Calculations on MnFePtAl in F4̄3m, No. 216 with MS0 yield a formation enthalpy of -0.63 eV per atom.
With GAM, we obtain for Cu2ZnGeSe3Te in Cm a formation enthalpy of -0.20 eV per atom.
Calculations on Ta₇Cr in Cmmm, No. 65 with SevenNet-0 (machine-learned potential) yield a formation enthalpy of 0.01 eV per atom.
Calculations on V₅Cu in Cmmm, No. 65 with r2SCAN yield a formation enthalpy of 0.07 eV per atom.
With PBEsol, we obtain for RuIr₂Ag in P3m1, No. 156 a formation enthalpy of 0.23 eV per atom.
Calculations on TlAlNAs in R3m, No. 160 with BEEF-vdW yield a formation enthalpy of 0.06 eV per atom.
Calculations on Nb3SeS8 in C2/m with r2SCAN+D3(BJ) yield a formation enthalpy of -0.83 eV per atom.
With SG4, we obtain for AgSbTe in C2/m a formation enthalpy of 0.00 eV per atom.
Calculations on RbSbF6 in R-3 with r2SCAN yield a formation enthalpy of -2.76 eV per atom.
With rMS-RPBEl, we obtain for TaAgAl in P4/nmm, No. 129 (remark: doubtful: it includes the strain energy of another functional's geometry) a formation enthalpy of -0.10 eV per atom.
Calculations on TiMoSi₄C₆ in Pmm2, No. 25 with TPSS (remark: doubtful: it includes the strain energy of another functional's geometry) yield a formation enthalpy of -0.12 eV per atom.
With PET-OMAD-S (machine-learned potential), we obtain for Hf₂TiCN₂ in I4/mmm, No. 139 a formation enthalpy of -1.66 eV per atom.
With PBEsol, we obtain for ordered NaGaS₀.₅Se₁.₅ in C2, No. 5 a formation enthalpy of -0.86 eV per atom.
With MACE-MPA-0 (machine-learned potential), we obtain for LaGaZn in C2/m a formation enthalpy of -0.55 eV per atom.
Calculations on CaLu2Au3 in P4/mmm with PBEsol yield a formation enthalpy of -0.83 eV per atom.
With optB88-vdW, we obtain for Si3GeS6Se2 in P1 a formation enthalpy of -0.64 eV per atom.
Calculations on cadmium orthosilicate in I4̄2m, No. 121 with LDA yield a formation enthalpy of -2.02 eV per atom.
Calculations on YSc₃S₈ in P1, No. 1 with vdW-DF-C09 (remark: doubtful: it includes the strain energy of another functional's geometry) yield a formation enthalpy of -2.00 eV per atom.
Calculations on InGaAsSb in Cc with LDA (remark: doubtful: it includes the strain energy of another functional's geometry) yield a formation enthalpy of -0.17 eV per atom.
Calculations on CrMo₃Ru₂ in R3̄m, No. 166 with MACE-MPA-0 (machine-learned potential) yield a formation enthalpy of 0.30 eV per atom.
With RPA@r2SCAN, we obtain for Sr₂ZnO₂ClBr in I4mm, No. 107 a formation enthalpy of -2.53 eV per atom.
With optB88-vdW, we obtain for LaAuZn2Si in Imm2 (remark: doubtful: it includes the strain energy of another functional's geometry) a formation enthalpy of -0.54 eV per atom.
Calculations on GaGeSb in R-3m with SG4 yield a formation enthalpy of 0.03 eV per atom.
Calculations on MoZrTa₂Si₂ in Fmm2, No. 42 with LDA yield a formation enthalpy of -0.56 eV per atom.